Sn substituting for Al at the Σ3 (111)[1-10] symmetric tilt grain boundary in CsCl-type NiAl (7.04 solute atoms per nm²) was studied in PBEsol + Landauer transport (remark: the same calculation in r2SCAN missed its lab check on pure metals' clean boundaries; may not be converged), where its Δγ<sub>GB</sub> (specific resistance change from the clean GB) equals -0.051 fΩ m², its specific resistance equals 0.628 fΩ m², its average reflection probability R equals 40.5 % and its Landauer conductance divided by cross-sectional area equals 0.6446 ×10¹⁵ S/m².
O at an interstitial site near the interface between (001)-oriented bixbyite In<sub>2</sub>O<sub>3</sub> and an amorphous Al<sub>2</sub>O<sub>3</sub> overlayer (0.0 Å into the amorphous Al2O3 from interface 2, bonded to 1 Al + 1 In + 1 O at charge +2, bonded to 4 In at charge -2) was studied in HISS (remark: one site in one model; shallow levels aren't counted; the defect moves or rebonds away from this site; its depth differs with its charge), where its stable charge state with the Fermi level at the valence band maximum of bixbyite In<sub>2</sub>O<sub>3</sub> equals 2 e and its stable defect charge at E<sub>F</sub> − E<sub>VBM</sub> = E<sub>g</sub> in bixbyite In<sub>2</sub>O<sub>3</sub> equals -2 e.
Within RPBE//rev-vdW-DF2, the reaction Ti(CH3CH(CH3)O)4* → Ti(CH3CH(CH3)O)3* + CH3CH(CH3)O* on Si-terminated C54-TiSi2(111) precovered with 8.8 Si per nm² (1.82 nm² cell) (remark: the search may have missed a lower arrangement of the layer; the path may rise further; only an estimate, as no saddle converged; the reactant is unbound in this method, so this means little) is found to have an energy barrier for the surface reaction from the adsorbed initial state of 0.21 eV.
Within HISS, Bi replacing Zr (Bi<sub>Zr</sub>) in monoclinic zirconia (net spin 1 μB at charge 0 and 0 μB at charge -1) (remark: one charge is never the lowest (negative U)) is found to have a configuration coordinate displacement ΔQ for the 0/-1 transition of 1.46 amu^½ Å and a largest single-atom relaxation between charge states 0 and -1 of 0.15 Å.